Simulation summary

We ran HSE on hexagonal lithium strontium copper arsenide LiSr₂CuAs₂ [P6̄m2] and found that its computed bandgap energy is 1.22 eV. When orthorhombic dimolybdenum nitride [Pbcn] is calculated with r²SCAN, the product of resistivity and electron mean free path along the least favourable axis is 17.3 ×10⁻¹⁶ Ω m². We ran r²SCAN on tetragonal copper tin arsenide CuSnAs₂ [I4̄2d] and found that its EFG tensor eigenvalue Vzz for Cu is 0.13 ×10²¹ V/m², its EFG asymmetry parameter η at the Cu site is 0.00, its Cu NQCC (absolute value) is 0.694 MHz, its highest nuclear quadrupole resonance frequency of copper is 0.347 MHz, its EFG tensor eigenvalue Vzz for Sn is 0.53 ×10²¹ V/m² and its EFG asymmetry parameter η at the Sn site is 0.00. We ran r2SCAN+rVV10 on C26H32N4NiO4P2S4 [P-1] and found that its mean N Bader volume is 15.0 Å³, its mean H Bader volume is 6.1 Å³, its mean Ni Bader volume is 10.1 Å³, its mean C Bader volume is 10.5 Å³, its mean P Bader volume is 6.7 Å³ and its mean O Bader volume is 14.6 Å³. When rhombohedral intermetallic La₃Pd₈Cu [R3m] is calculated with r²SCAN, the spectral reflectance R(λ) at 450 nm is 50 %, the spectral reflectance R(λ) at 550 nm is 53 %, the spectral reflectance R(λ) at 633 nm is 52 % and the spectral reflectance R(λ) at 650 nm is 54 %. When Cs8AuI4Cl3 [R-3m] is calculated with r2SCAN+rVV10, the atomic volume is 48.9 Å3/atom. When orthorhombic GeSeS [Pmm2] is calculated with r2SCAN+rVV10, the hole DOS effective mass is 2.4 mₑ, the valence band effective density of states Nv at 300 K is 9.1e+19 per cm³ and the valence-band separation Ev1 − Ev2 is 1.76 eV. When monoclinic potassium thallium lead sulfide KTlPbS₂ [C2/m] is calculated with r2SCAN+rVV10, the mean K Bader volume is 20.2 Å³, the mean Tl Bader volume is 37.4 Å³, the mean Pb Bader volume is 32.9 Å³ and the mean S Bader volume is 31.8 Å³.